Simulation summary

gas-phase reaction TiH(OEt)3 → Ti(OEt)2 + EtOH
functional: transition-state theory on CCSD(T)//PBE0-D3(BJ)
remark: not checked against measurements; the saddle lies below the separated products; the products need a change of spin
log10 of the high-pressure rate constant in s⁻¹ (200 °C): -12.5
log10 of the high-pressure rate constant in s⁻¹ (300 °C): -7.8
log10 of the high-pressure rate constant in s⁻¹ (400 °C): -4.6

m-hafnium oxide, niobium-on-hafnium substitution, net spin 1 μB at charge 0 and 2 μB at charge -1
functional: HISS
remark: the host also self-traps holes; such values missed their lab check
emission width at 0 K (hole capture at charge -1): 0.58 eV

InGaZnO$_4$ (amorphous), O atom (bonded to 2 Ga and 1 Zn; 3.28 Å from the defect) at an O vacancy holding one H (charge +1; as H on metal; the missing O was bonded to 1 In, 1 Ga and 1 Zn; nearest metals Zn at 2.0 Å, Ga at 2.0 Å, In at 2.5 Å, Ga at 2.7 Å and Ga at 3.1 Å)
functional: HSE06 on r²SCAN geometries
remark: such values missed their lab check; a learned potential made the glass
quadrupole coupling C_Q of ¹⁷O: 6.30 MHz

(0001)-oriented wurtzite Al$_{0.67}$Sc$_{0.33}$N between shorted (110)-oriented molybdenum electrodes, 8 cation planes thick, ordered alloy with zigzag chains of the rarer cation, bcc Mo strained to fit the film, abrupt single-domain model
functional: LDA on r²SCAN+rVV10 geometries
remark: the same calculation in r2SCAN+rVV10 missed its lab check; includes any change in the interface's bonding
change in the electron barrier on polarization switching (pointing away from the electrode minus toward it): -0.32 eV

clean copper (111) surface, (cyclopentadienyl)tris(dimethylamido)hafnium adsorbed on a full inhibitor layer of ethanol (bound by EtOH → C2H5O* + ½ H2; 4.7 per nm²), less one molecule per cell,, 1.48 nm² cell
functional: optB88-vdW//r²SCAN+rVV10
remark: not checked against measurements; the inhibitors move aside, over an unknown barrier
molecular adsorption energy (negative if bound): -1.03 eV

dissociation of RuH(CO)$_4$⁺ into RuH(CO)$_3$ and CO⁺ in the gas phase
functional: ωB97M-V//ωB97X-D3(BJ)
remark: not checked against measurements
dissociation energy at 0 K: 8.71 eV

an isolated pair of neutral N and Kr atoms, lowest electronic state found, head-on collision, by centre-of-mass energy
functional: scalar-relativistic ωB97M-V
remark: not checked against measurements
distance of closest approach (at 1 eV): 2.234 Å
distance of closest approach (at 3 eV): 1.747 Å
distance of closest approach (at 10 eV): 1.324 Å
distance of closest approach (at 30 eV): 1.084 Å
distance of closest approach (at 100 eV): 0.842 Å
distance of closest approach (at 300 eV): 0.616 Å

an O vacancy with added NH near the interface of amorphous HfO2 on amorphous In2O3, 2.4 Å into the amorphous In2O3 from interface 1
functional: HSE06
remark: one site in one model; a metastable level; the glass itself may hold the carrier; the passivant doesn't stay bonded at the defect; this method missed its lab check
transition level above valence band of amorphous In2O3 (+1/0): 1.66 eV

clean GaAs(001) with the c(4×4)β reconstruction, reaction P2(g) → P2* (adsorption of a growth species), 1.28 nm² cell
functional: HSE06-D3(BJ)//r²SCAN+rVV10
remark: not checked against measurements; a bond of the slab itself opens; includes a rearrangement of the surface
adsorption energy (negative if bound): -1.09 eV

gaseous Si(GeH3)(OMe)2, name: (germyl)dimethoxosilicon
functional: ωB97M-V//ωB97X-D3(BJ)
remark: not checked against measurements
adiabatic electron affinity: 1.75 eV

SiCl(CH$_3$)$_3$ + AlH$_3$ → SiH(CH$_3$)$_3$ + AlH$_2$Cl ligand-exchange transition state in the gas phase, singlet path
functional: ωB97X-D3(BJ)
Si-Cl distance (breaking bond): 2.48 Å
Si-Cl Mayer bond order (breaking bond): 0.49
Al-H distance (breaking bond): 1.65 Å
Al-H Mayer bond order (breaking bond): 0.50
Si-H distance (forming bond): 1.76 Å
Si-H Mayer bond order (forming bond): 0.41

ReO$_2$Cl$_3$⁻(g) → ReOCl$_3$⁻(g) + O(g)
functional: ωB97M-V//ωB97X-D3(BJ)
remark: not checked against measurements; far from the other functionals
dissociation energy at 0 K: 5.43 eV